When sulfur incorporated on the antimony sublattice (SSb) in zinc blende aluminum antimonide (net charge +1 e) is calculated with DFT (r2SCAN), the diagonal element of the isotropic on-site force-constant matrix of S is 5.2 eV/Å².